Simulation summary

| Crystal | Symmetry | System | Method | Remark | Result |
|---|---|---|---|---|---|
| InGaAl2N4 | Cm | (010) surface, 8.1 Å film | HSE06@PBE | - | electron affinity 3.7 eV |
| 1T-NiTe<sub>2</sub> | P-3m1, no. 164 | (10-11) face, 11.1 Å film | MS2 | doubtful: it includes the strain energy of another functional's geometry | surface energy 0.5 J/m2 |
| YScInN3 | P3m1 | - | PET-OMAD-S (machine-learned potential) | - | volume 13 Å³/atom |
| TiTaSi<sub>4</sub> | F222, no. 22 | neutral Ti vacancy (V<sub>Ti</sub>), 36-atom cell, from the pure elements | PET-OMat-S (machine-learned potential) | - | formation energy 3.9 eV |
| hexagonal Ni<sub>3</sub>Sn | - | Pb substituting for Sn (Pb<sub>Sn</sub>), 1 in 6 | MACE-MPA-0 (machine-learned potential) | - | substitution energy 1.3 eV |
| Ti<sub>2</sub>InN<sub>3</sub> | P-3m1, no. 164 | (10-10) face, 10.6 Å film | DFT (PBE) | - | work function 3.6 eV |
| TaSTe | I-4m2, no. 119 | (001) face, 15.7 Å film | r2SCAN meta-GGA | - | work function 4.8 eV |
| RuTi | - | (110) film, about 9 Å thick, with Nb for the outermost Ti | DFT (PBE) | - | work function 4.5 eV |
| GaAl<sub>3</sub>N<sub>4</sub> | P3m1, no. 156 | (11-20) face, 7.8 Å film | DFT (PBEsol) | - | ionization potential 5.7 eV |
| SiGe<sub>3</sub>O<sub>8</sub> | P3, no. 143 | - | MACE-MPA-0+D3(BJ) (machine-learned potential) | - | volume 17 Å³/atom |
| AuCuSn<sub>8</sub> | C222, no. 21 | - | DFT (PBE) | - | lattice constant a 6.488 Å; lattice constant b 12.20 Å; lattice constant c 6.459 Å |
| Chevrel-phase Mo<sub>6</sub>TlSe<sub>8</sub> | - | S substituting for Se (S<sub>Se</sub>) (3-fold site), 1 in 16 | DFT (PBEsol) | - | substitution energy -0.5 eV |